At the r²SCAN level, the (101) surface of Y5MgCu4 (P4/mmm) (ending in Cu over Y and Cu) shows a WF of 3.58 eV.
According to r2SCAN with HSE06 band edges, Ni on Ti's site in Ca3Ti2O7 (Cmc21) has a number of unpaired electrons (q = +3) of 3, a number of unpaired electrons (q = +2) of 0.00, a number of unpaired electrons (q = 0) of 0.00, a number of unpaired electrons (q = -1) of 1 and a number of unpaired electrons (q = -2) of 2.
At the r²SCAN level, the dilute point defect O_N in eta-trimanganese dinitride (remark: with a chemical potential of -1.41 eV for the replaced atom) shows a ΔH_sol (elemental solute reference) of -3.35 eV.
At the r²SCAN level, a randomly mixed alloy of CuAl0.125Ga0.875Se2 (I-42d, no. 122) shows a heat of formation of -0.60 eV/atom.
As measured, NbO (Pm-3m) has a formation enthalpy of -406 kJ/mol (298 K). At the r²SCAN level, niobium(II) oxide (Pm-3m, no. 221) shows a heat of formation of -2.22 eV/atom.
At the r²SCAN level, a (101) slab of Ta1 W1 (Imma, no. 74) (terminated by W over Ta) shows a vertical relaxation of surface tungsten (negative towards the centre of the slab) of -0.20 angstrom.
At the r2SCAN+rVV10 with HSE06 band edges level, the point defect Cl_i in K2NiF4-type rubidium tetrachlorocadmate (Δμ at the growth limit of lowest defect ΔH_f) shows a defect formation energy E^f for a mid-gap Fermi level of 0.78 eV.
According to r2SCAN with HSE06 band edges, the point defect C_O in barium tetragermanate-type BaSi4O9 (P321, no. 150) (Wyckoff site 6g, x = 0.26, y = 0.74, z = 0.68) has an E(2+/+) - E_VBM of 2.25 eV, an E_CBM - E(2+/+) of 4.20 eV, an E(−/2−) - E_VBM of 4.76 eV and an E_CBM - E(−/2−) of 1.69 eV.
At the PBE0 level, the C_N-V_B associate in h-boron nitride (P63/mmc, no. 194) (remark: C_N–v_B(-3) may not be converged; C_N–v_B can rearrange into a lower defect) shows an E(2−/3−) - E_VBM of 5.50 eV.
At the r2SCAN+rVV10 level, Hf1 Se6 Zr2 (P-31m, no. 162) shows a shortest Hf–Se bond length of 2.67 angstrom and a shortest Zr–Se bond length of 2.69 angstrom.
According to HSE06, a (100) slab of S3 Sn2 Tl2 (C2/c, no. 15) (terminated by S over TlSn, from the bulk band edges) has an ionisation energy of 4.84 eV.
At the r²SCAN level, the Hf_Al-N_O associate in theta-aluminum(III) oxide shows an E_bind (Hf_Al (q = +1) + N_O (q = +1) -> (Hf_Al-N_O) (q = +2), isolated defects minus complex) of -0.65 eV, an E_bind (Hf_Al (q = +1) + N_O (q = 0) -> (Hf_Al-N_O) (q = +1), isolated defects minus complex) of -0.13 eV, an E_bind (Hf_Al (q = +1) + N_O (q = -1) -> (Hf_Al-N_O) (q = 0), isolated defects minus complex) of 0.98 eV, an E_bind (Hf_Al (q = 0) + N_O (q = -1) -> (Hf_Al-N_O) (q = -1), isolated defects minus complex) of 0.48 eV and an E_bind (Hf_Al (q = -1) + N_O (q = -1) -> (Hf_Al-N_O) (q = -2), isolated defects minus complex) of -0.01 eV.
At the HSE06 level, the point defect Te_Zn in Be3 Te4 Zn1 (P-43m, no. 215) (remark: further charges may be stable) shows an E(2+/+) - E_VBM of 0.37 eV, an E_CBM - E(2+/+) of 2.34 eV, an E(+/0) - E_VBM of 0.69 eV, a donor ionization energy (+/0) of 2.03 eV, an E(0/2−) - E_VBM of 1.75 eV and an E_CBM - E(0/2−) of 0.96 eV.
According to HSE06, a (100) slab of Ba4 Hf3 O10 (I4/mmm, no. 139) (terminated by Ba4 Hf3 O10 over Ba4 Hf3 O10, from the bulk band edges) has a conduction band minimum below the vacuum level of 0.16 eV.
According to r²SCAN, a (111) slab of B6 Co21 Ga2 (Fm-3m, no. 225) (terminated by Co over 7 Co and, on the other side, terminated by Ga over 3 B) has a mean specific surface energy of 2.29 J/m^2 and an isotropic part of the mean tensile surface stress of 2.9 N/m.
According to HSE06, germanous oxide (Pca21, no. 29) has a calculated monolayer bandgap E_g of 4.32 eV.